compound  space group  case  method  remark  result  measured
silver (Ag)  P-3m1  -  LDA  -  shear modulus μ 32 GPa; tensile modulus 88 GPa  Ag (Fm-3m): Young's modulus = 82.7 GPa (293 K, isotropic aggregate); Ag (fcc, Fm-3m): shear modulus = 29 GPa
CaMg5MnO8(103) surface  Immm  -  r2SCAN  may be polar  γ_surf 1.77 J m⁻²  -
Mg10Ni3O16  Pmmn  -  HSE06  -  calculated direct band gap 2.82 eV; mass per unit volume 3.96 g/cm³; decomposition energy ΔEd (compound minus competing phases) 51 meV/atom  -
yttrium metaborate (YB3O6)  P-1  (001) facet  r2SCAN+rVV10  -  γ_surf 0.40 J m⁻²  -
LaAl4  I4/mmm  -  r2SCAN  -  calculated Eg 0.00 eV  -
TiAu2Al5  Pmma  -  r2SCAN  -  mass per unit volume 7.45 g/cm³; decomposition energy ΔEd (compound minus competing phases) 219 meV/atom; energy of cohesion 3.96 eV/atom; density of states at the Fermi level 0.37 per eV per atom  -
Ta2NbSb5O16  P-1  -  r2SCAN  -  E_f -2.16 eV/atom  -
Re2GaAlSi2  Pmma  -  r2SCAN  -  shear modulus μ 177 GPa; tensile modulus 419 GPa  -
Sc6AsTe7I7  P321  -  r2SCAN+D4  -  calculated Eg 1.56 eV  -
Zn7Mo16TcO56  P1  -  HSE06  -  calculated Eg 1.22 eV  -
Ba2MgGe2  P4/mbm  -  r2SCANh  the magnetic order is undecided  highest magnetic moment on any atom 0.06 μ_B; volume magnetization μ0M 0.03 T  -
Nd4Ni4In(010) surface  Immm  no spin  r2SCAN  -  γ_surf 0.69 J m⁻²  -